Compound, Symmetry, Case, Functional, Remark, Result
the gas-phase dissociative ionization e⁻ + Mo(iPrCp) → Mo⁺ + iPrCp + 2 e⁻, -, -, r2SCAN-D4//ωB97X-D3(BJ), not checked against measurements, thermochemical threshold energy at 0 K 9.50 eV
gaseous Ru(NH3), -, name: ammineruthenium, PBE0-D3(BJ)//ωB97X-D3(BJ), "the singlet is spin-contaminated, so the true gap may differ much; a ground state's spin is unsure", electronic energy of the singlet relative to the quintet 0.55 eV
hydroxylated m-HfO2(-111) slab with 2.3 singly coordinated and 2.3 bridge-bonded OH groups per nm² of surface, -, "Zr atom (in Cl3Zr; bonded to 3 Cl, and to 3 O of the surface) of reacted ZrCl4 (split into Cl3Zr (on Hf and O) and Cl (on Hf)), adsorbate coverage of 0.76 per nm²", HSE06 ΔSCF on r2SCAN+rVV10 geometries, not checked against measurements; other products may be lower; less sure for a transition metal in a compound, core-level Zr 3d5/2 binding-energy shift (relative to Zr bonded to 4 Cl in gaseous ZrCl4) -2.12 eV
"Sr-substituted ZnO (P63mc, Zn-site dopant fraction 6.25%, dopant concentration 2.6×10²¹ cm⁻³)", -, "neutral dopants on a regular lattice, r2SCAN cell of the dopant-free crystal, SOC off", HSE06 on r2SCAN geometries, not checked against measurements, "dopant scattering potential for electrons (rms matrix element times cell volume, between states 0.60 Å⁻¹ apart and 1.05 eV from the band edge) 67 eV Å³"
"Cs single atom on pristine 1H-phase WSe2 monolayer, free-standing", -, -, RPBE on r2SCAN+rVV10 geometries, the same calculation in r2SCAN+rVV10 missed its lab check, "binding energy (at its deepest site, against the free atom, positive if bound) 0.62 eV; energy relative to the free atom (at the transition state for passing through) 11.15 eV"
reactant complex of the gas-phase reaction MoO2Br2 + Si(OH)(OSiH3)3 → MoO2(OSi(OSiH3)3)Br + HBr, -, singlet; second reactant: a molecular model of a lone silanol; surface modeled: silica, ωB97X-D3(BJ), -, Mo-Br distance (bond that the reaction breaks) 2.43 Å; Mo-Br Mayer bond order (bond that the reaction breaks) 0.97; H-O distance (bond that the reaction breaks) 0.96 Å; H-O Mayer bond order (bond that the reaction breaks) 0.90; Mo-O distance (bond that the reaction forms) 2.43 Å; Mo-O Mayer bond order (bond that the reaction forms) 0.19
the reaction Mo((CH3)3CN)2(NH2)* → Mo((CH3)3CN)2(NH)* + H* on Mo/N-terminated β-Mo2N(001), -, -, harmonic transition-state theory on RPBE//rev-vdW-DF2, the program warned about an electronic state, "log10 of the forward rate constant in s⁻¹ (200 °C) 5.0; log10 of the forward rate constant in s⁻¹ (300 °C) 6.6; log10 of the forward rate constant in s⁻¹ (400 °C) 7.7; log10 of the backward rate constant in s⁻¹ (300 °C, per site at unit coverages) 4.4"
gas-phase dissociative ionization e⁻ + MgMeCl → MgCl⁺ + CH3 + 2 e⁻, -, -, CCSD(T)//ωB97X-D3(BJ), not checked against measurements, thermochemical threshold energy at 0 K 10.44 eV
the aqueous reaction SiF(NH2)2(N(SiH3)2) + H2O → SiF(OH)(NH2)2 + SiH3(NHSiH3), -, "undissociated molecules at 1 mol/L in pure water, no explicit solvent", DLPNO-CCSD(T)/CBS//B3LYP-D4 plus ωB97M-V/SMD solvation, checked against only a few measurements, Gibbs energy of reaction at 25 °C -40.5 kJ/mol
gas-phase abstraction Rh(MeCp)(chd) + H → Rh(cyclo[C(CH2)CHCHCHCH])(chd) + H2, -, "chd: 1,3-cyclohexadiene", r2SCAN-D4//ωB97X-D3(BJ), the same calculation in ωB97M-V missed its lab check on activation energies, "activation enthalpy at 298 K (from separated reactants, doublet path) -4.8 kJ/mol"
"ZrO2 (tetragonal, P42/nmc) with [La] = 6.25% of cation sites, compensating [V_O] = 1.56% of O sites and the dopants filling consecutive cation planes normal to the FE-phase b axis one by one", -, "supercell of Zr30La2O63, σ_ij = 0 for all components", DFT-PBEsol, "not checked against measurements; the tetragonal cell is distorted, and is tetragonal only on average", theoretical band gap (counting any defect levels) 3.87 eV
amorphous In-Ga-Zn oxide (In:Ga:Zn = 2:1:1), -, "O atom (bonded to 2 In and 2 Ga at 1.99 to 2.21 Å), defect-free, quenched sample 4", DFT-r2SCAN, such values missed their lab check; a learned potential made the glass, quadrupole coupling C_Q of ¹⁷O -1.39 MHz; field-gradient asymmetry η 0.88
amorphous In-Ga-Zn oxide (In:Ga:Zn = 3:1:1), -, "O atom (neighbours In at 2.05 Å (which has 5 O), In at 2.25 Å (5 O), In at 2.27 Å (5 O), In at 2.32 Å (6 O)), defect-free, quenched sample 1", DFT-r2SCAN, not checked against measurements; a learned potential made the glass, initial-state O 1s binding-energy shift (relative to its element's mean in the defect-free film) 0.20 eV
"MoOI2 adsorbate on Mo3Si(110), Si-terminated", -, -, rev-vdW-DF2, this method missed its lab check on binding energies, harmonic free energy of adsorption at 10 Pa (200 °C) -3.20 eV; harmonic free energy of adsorption at 10 Pa (300 °C) -2.89 eV; harmonic free energy of adsorption at 10 Pa (400 °C) -2.58 eV
gas-phase reaction MoO2Cl2(py) → MoO2Cl2 + pyridine, -, py: pyridine, ωB97M-V//PBE0-D3(BJ), this method missed its lab check, bond dissociation enthalpy at 298 K 74.5 kJ/mol; Gibbs energy of reaction at 298 K and 1 bar 25 kJ/mol; Gibbs energy of reaction at 500 K and 1 bar -11 kJ/mol; Gibbs energy of reaction at 700 K and 1 bar -46 kJ/mol
4H-SiC, P63mc, "Zr on C's site, 4H polytype, quasi-cubic (k) C site, charge +1, 1 unpaired electron, Zr relaxed off the site, no free-carrier scattering, 1e20 defects/cm³, averaged over directions", HSE06 (partly with r2SCAN force constants) + T-matrix and Boltzmann transport, "the same calculation in r2SCAN missed its lab check on dopants that give free carriers; leaves out scattering by the defect's spin or reorientation; from a small supercell, whose images affect the defect strongly", lattice thermal conductivity at 300 K (with only the defect's mass change) 186 W/(m K)